Calculations on N incorporated on the O sublattice in anatase (titanium dioxide) (spin state with total moment 1 μB for defect charge +6 and 0 μB for defect charge +5, metastable form of the defect at charge +5) with HISS + one-dimensional multiphonon theory with HSE06 coupling (remark: it has rearranged away from the named sites; one charge is never the lowest (negative U); an unsure charge correction; other routes probably dominate; such values missed their lab check badly, and real capture can be far faster) yield a direct multiphonon electron capture cross-section at 300 K, charge state +6 of 6.1e-15 cm².

Calculations on a Mg–C defect pair (Mg$_\text{Si}$–C$_\text{i}$) in 4H-silicon carbide (Si(k) site, total magnetization 0 μ_B (q = 0) and 1 μ_B (q = -1)) with HISS + one-dimensional multiphonon theory with HSE06 coupling (remark: other routes probably dominate; such values missed their lab check badly, and real capture can be far faster) yield a direct multiphonon hole capture cross-section at 300 K, charge state -1 of 1.9e-21 cm².

Calculations on an As–As defect pair (As$_\text{N}$–As$_\text{N}$) in wurtzite gallium nitride (total spin moment of 0 μB in the +2 charge state and 1 μB in the +1 charge state) with HISS + one-dimensional multiphonon theory with HSE06 coupling (remark: depends on where the coupling is taken; such values missed their lab check badly, and real capture can be far faster) yield a direct multiphonon hole capture cross-section at 300 K, charge state +1 of 2.5e-17 cm².

Calculations on Cl incorporated on the O sublattice in cubic yttrium oxide (space group Ia$\bar{3}$, #206) (total spin moment of 0 μB in the +1 charge state and 1 μB in the 0 charge state) with HSE06 + one-dimensional multiphonon theory (remark: from an extrapolated curve; near or past the s-wave limit, so it only shows fast capture; such values missed their lab check badly, and real capture can be far faster) yield a direct multiphonon electron capture cross-section at 300 K, charge state +1 of 2e-13 cm², a direct multiphonon electron capture cross-section at 150 K, charge state +1 of 3e-13 cm², a direct multiphonon electron capture cross-section at 450 K, charge state +1 of 1.6e-13 cm², a direct multiphonon electron capture coefficient at 300 K for the defect in charge state +1 of 3.3e-06 cm³/s and an activation energy of the electron capture cross-section near 300 K, charge state +1 of -0.01 eV.

With r²SCAN + one-dimensional multiphonon theory with HSE06 coupling, we obtain for Pt incorporated on the Zn sublattice in wurtzite zinc oxide (space group P6$_{3}$mc, #186) (spin state with total moment 0 μB for defect charge 0 and 1 μB for defect charge -1, metastable form of the defect at charge 0) (remark: one charge would lose its carrier to a band; other routes probably dominate; such values missed their lab check badly, and real capture can be far faster) a direct multiphonon hole capture cross-section at 300 K, charge state -1 of 5.5e-20 cm².

Calculations on a vacancy–F defect pair (Va$_\text{Ge}$–F$_\text{i}$) in diamond-cubic germanium (space group Fd$\bar{3}$m, #227) (total spin moment of 2 μB in the -1 charge state and 1 μB in the -2 charge state) with HSE06 + one-dimensional multiphonon theory (remark: the spin is unsure; a lower electronic state was found; from an extrapolated curve; such values missed their lab check badly, and real capture can be far faster) yield a direct multiphonon electron capture cross-section at 300 K, charge state -1 of 1.2e-15 cm², a direct multiphonon electron capture cross-section at 150 K, charge state -1 of 9.7e-16 cm², a direct multiphonon electron capture cross-section at 450 K, charge state -1 of 1.2e-15 cm², a direct multiphonon electron capture coefficient at 300 K for the defect in charge state -1 of 3.1e-08 cm³/s and an activation energy of the electron capture cross-section near 300 K, charge state -1 of 0.00 eV.

Calculations on a Si–vacancy defect pair (Si$_\text{Hf}$–Va$_\text{O}$) in baddeleyite-type hafnium oxide (O sublattice position coordinated by 3 Hf atoms, mean separation 2.08 Å, total spin magnetization 0 μB (charge state -2), 1 μB (charge state -3), metastable state of the -2 defect) with HSE06 + one-dimensional multiphonon theory (remark: it has rearranged away from the named sites; one charge is never the lowest (negative U); such values missed their lab check badly, and real capture can be far faster) yield a direct multiphonon electron capture cross-section at 300 K, charge state -2 of 9.4e-21 cm², a direct multiphonon electron capture cross-section at 150 K, charge state -2 of 1.6e-23 cm², a direct multiphonon electron capture cross-section at 450 K, charge state -2 of 1.6e-19 cm², a direct multiphonon electron capture coefficient at 300 K for the defect in charge state -2 of 8.8e-14 cm³/s and an activation energy of the electron capture cross-section near 300 K, charge state -2 of 0.20 eV.

Calculations on a vacant Ti site in tetragonal strontium titanate (space group I4/mcm, #140) (spin state with total moment 1 μB for defect charge -1 and 0 μB for defect charge -2, metastable form of the defect at charge -2) with DD-r²SCAN + one-dimensional multiphonon theory with HSE06 coupling (remark: one charge is never the lowest (negative U); depends on the cell's size; may include a distortion of the host itself; from an extrapolated curve; other routes probably dominate; depends on where the coupling is taken; such values missed their lab check badly, and real capture can be far faster) yield a direct multiphonon hole capture cross-section at 300 K, charge state -2 of 1.1e-17 cm².

Calculations on P on Si's site in ZrSiO4 (space group I41/amd) (net spin 1 μB at charge 0 and 0 μB at charge -1, in a metastable form at charge 0) with HSE06 + one-dimensional multiphonon theory (remark: one charge is never the lowest (negative U); it has rearranged away from the named sites; one vibration describes it poorly; other routes probably dominate; such values missed their lab check badly, and real capture can be far faster) yield a direct multiphonon hole capture cross-section at 300 K, charge state -1 of 2.4e-23 cm², a direct multiphonon hole capture cross-section at 150 K, charge state -1 of 1.7e-23 cm², a direct multiphonon hole capture cross-section at 450 K, charge state -1 of 7.1e-23 cm², a nonradiative hole capture coefficient at 300 K, direct multiphonon emission, for a centre initially in charge state -1 of 1.4e-16 cm³/s and a local Arrhenius activation energy of the cross-section for capturing a hole at charge -1, near 300 K of 0.05 eV.

With HISS + one-dimensional multiphonon theory with HSE06 coupling, we obtain for an Al–vacancy defect pair (Al$_\text{Ga}$–Va$_\text{Zn}$) in InGaZnO$_{4}$ (IGZO) (space group P2/m, #10) (ordered cations, spin moment of 1 μB in the +1 charge state and 0 μB in the 0 charge state) (remark: one charge is never the lowest (negative U); other routes probably dominate; such values missed their lab check badly, and real capture can be far faster) a direct multiphonon electron capture cross-section at 300 K, charge state +1 of 1.7e-15 cm².

With DD-r²SCAN + one-dimensional multiphonon theory with HSE06 coupling, we obtain for C on Si's site next to a vacancy of O in α-quartz SiO2 (space group P3221) (net spin 0 μB at charge 0 and 1 μB at charge -1, in a metastable form at charge -1) (remark: from an extrapolated curve; such values missed their lab check badly, and real capture can be far faster) a direct multiphonon electron capture cross-section at 300 K, charge state 0 of 1.1e-14 cm².

Calculations on B on Al's site next to interstitial H in wurtzite AlN (space group P63mc) (net spin 0 μB at charge +1 and 1 μB at charge 0) with r²SCAN + one-dimensional multiphonon theory with HSE06 coupling (remark: one charge is never the lowest (negative U); other routes probably dominate; such values missed their lab check badly, and real capture can be far faster) yield a direct multiphonon electron capture cross-section at 300 K, charge state +1 of 4.6e-15 cm² and a direct multiphonon hole capture cross-section at 300 K, charge state 0 of 5.5e-23 cm².

Calculations on Mg incorporated on the Sn sublattice in cassiterite (tin dioxide) (total spin moment of 2 μB in the 0 charge state and 1 μB in the -1 charge state) with DD-r²SCAN + one-dimensional multiphonon theory with HSE06 coupling (remark: the carrier changes its orbital on the way; from an extrapolated curve; other routes probably dominate; such values missed their lab check badly, and real capture can be far faster) yield a direct multiphonon electron capture cross-section at 300 K, charge state 0 of 9.2e-22 cm².

With r²SCAN + one-dimensional multiphonon theory with HSE06 coupling, we obtain for Cu incorporated on the Hf sublattice in HfSiO$_{4}$ (hafnium silicate) (space group I4$_{1}$/amd, #141) (total spin moment of 2 μB in the -1 charge state and 1 μB in the -2 charge state) (remark: from an extrapolated curve; other routes probably dominate; such values missed their lab check badly, and real capture can be far faster) a direct multiphonon hole capture cross-section at 300 K, charge state -2 of 2.2e-19 cm².

With r²SCAN + one-dimensional multiphonon theory with HSE06 coupling, we obtain for B on Si's site next to a vacancy of N in β-Si3N4 (space group P63/m) (on the N site with 3 Si neighbours at a mean 1.73 Å, net spin 0 μB at charge +2 and 1 μB at charge +1) (remark: one charge is never the lowest (negative U); the carrier changes its orbital on the way; from an extrapolated curve; other routes probably dominate; such values missed their lab check badly, and real capture can be far faster) a direct multiphonon electron capture cross-section at 300 K, charge state +2 of 6e-20 cm².

Calculations on Na incorporated on the Mg sublattice in MgO (magnesium oxide) (space group Fm$\bar{3}$m, #225) (total spin moment of 1 μB in the 0 charge state and 0 μB in the -1 charge state) with HSE06 + one-dimensional multiphonon theory (remark: from an extrapolated curve; near or past the s-wave limit, so it only shows fast capture; such values missed their lab check badly, and real capture can be far faster) yield a direct multiphonon hole capture cross-section at 300 K, charge state -1 of 3.3e-14 cm², a direct multiphonon hole capture cross-section at 150 K, charge state -1 of 4.5e-14 cm², a direct multiphonon hole capture cross-section at 450 K, charge state -1 of 3.6e-14 cm², a nonradiative hole capture coefficient at 300 K, direct multiphonon emission, for a centre initially in charge state -1 of 2.6e-07 cm³/s and a local Arrhenius activation energy of the cross-section for capturing a hole at charge -1, near 300 K of 0.00 eV.

Calculations on Co incorporated on the Al sublattice in rhombohedral perovskite lanthanum aluminate (spin state with total moment 0 μB for defect charge 0 and 1 μB for defect charge -1, metastable form of the defect at charge -1) with HISS + one-dimensional multiphonon theory with HSE06 coupling (remark: a lower electronic state was found; a real capture probably passes through an excited state; other routes probably dominate; such values missed their lab check badly, and real capture can be far faster) yield a direct multiphonon hole capture cross-section at 300 K, charge state -1 of 3.2e-23 cm².

Calculations on C incorporated on the N sublattice in hexagonal boron nitride (total spin moment of 1 μB in the 0 charge state and 0 μB in the -1 charge state) with HISS + one-dimensional multiphonon theory with HSE06 coupling (remark: other routes probably dominate; such values missed their lab check badly, and real capture can be far faster) yield a direct multiphonon hole capture cross-section at 300 K, charge state -1 of 2.5e-22 cm².

Calculations on an interstitial Mo atom in alpha-alumina (space group R$\bar{3}$c, #167) (total spin moment of 1 μB in the -1 charge state and 0 μB in the -2 charge state) with DD-r²SCAN + one-dimensional multiphonon theory with HSE06 coupling (remark: one charge is never the lowest (negative U); such values missed their lab check badly, and real capture can be far faster) yield a direct multiphonon electron capture cross-section at 300 K, charge state -1 of 1.6e-19 cm².

With DD-r²SCAN + one-dimensional multiphonon theory with HSE06 coupling, we obtain for an Au–N defect pair (Au$_\text{Si}$–N$_\text{Si}$) in c-silicon (total spin moment of 1 μB in the +1 charge state and 2 μB in the 0 charge state) (remark: the spin is unsure; the carrier changes its orbital on the way; from an extrapolated curve; such values missed their lab check badly, and real capture can be far faster) a direct multiphonon hole capture cross-section at 300 K, charge state 0 of 1.3e-14 cm².

With HISS + one-dimensional multiphonon theory with HSE06 coupling, we obtain for Sb incorporated on the Hf sublattice in ordered Hf$_{0.5}$Zr$_{0.5}$O$_{2}$ (space group Pc, #7) (spin state with total moment 0 μB for defect charge -3 and 1 μB for defect charge -4, metastable form of the defect at charge -4) (remark: one charge is never the lowest (negative U); the same atoms are lower as another defect; from an extrapolated curve; the repulsion is overstated; such values missed their lab check badly, and real capture can be far faster) a direct multiphonon electron capture cross-section at 300 K, charge state -3 of 1.5e-24 cm².

With r²SCAN + one-dimensional multiphonon theory with HSE06 coupling, we obtain for a Zn–vacancy defect pair (Zn$_\text{Ga}$–Va$_\text{As}$) in cubic gallium arsenide (spin state with total moment 1 μB for defect charge +1 and 0 μB for defect charge 0, metastable form of the defect at charge 0) (remark: one charge is never the lowest (negative U); one vibration describes it poorly; one charge would lose its carrier to a band; from an extrapolated curve; such values missed their lab check badly, and real capture can be far faster) a direct multiphonon hole capture cross-section at 300 K, charge state 0 of 5.8e-19 cm².

Calculations on Mg incorporated on the Zr sublattice in m-zirconia (total spin moment of 1 μB in the +1 charge state and 0 μB in the 0 charge state) with DD-r²SCAN + one-dimensional multiphonon theory with HSE06 coupling (remark: the same atoms are lower as another defect; the host also self-traps holes; from an extrapolated curve; near or past the s-wave limit, so it only shows fast capture; such values missed their lab check badly, and real capture can be far faster) yield a direct multiphonon hole capture cross-section at 300 K, charge state 0 of 3.7e-14 cm².

Calculations on Ga on P's site in zinc-blende GaP (space group F-43m) (net spin 1 μB at charge -1 and 0 μB at charge -2) with HISS + one-dimensional multiphonon theory with HSE06 coupling (remark: other routes probably dominate; such values missed their lab check badly, and real capture can be far faster) yield a direct multiphonon electron capture cross-section at 300 K, charge state -1 of 7.9e-23 cm².